First-principles data

Compound & Symmetry & Theory & Remark & Lowest zone-center optical phonon frequency (negative if imaginary) [1/cm] \\
\hline
In$_2$Cu$_4$Ni$_5$Sb & P3m1 & MACE-MPA-0 (machine-learned potential) & - & 33.25 \\
MoNb6Au & Amm2 & PET-MAD-S 1.6 (machine-learned potential) & - & 91.07 \\
In$_2$Co$_2$Rh$_4$BC & I4/mmm & PBEsol & - & 43.39 \\
Ti$_2$TaCa$_3$O$_9$ & P$\bar{3}$m1 & MACE-MPA-0 (machine-learned potential) & - & -143.6 \\
Gd4Fe3ReSi4 & I-42m & PET-OMat-S (machine-learned potential) & - & 75.44 \\
Ga$_2$In$_2$PSb$_3$ & R$\bar{3}$m & PBEsol & - & 40.66 \\
NbBi$_2$SrO$_6$ & R3 & SevenNet-0 (machine-learned potential) & doubtful: it relaxed to a cell whose proportions differ from the given one's by over 8% & 54.08 \\
RhInF$_6$ & R$\bar{3}$ & LDA & - & 154.2 \\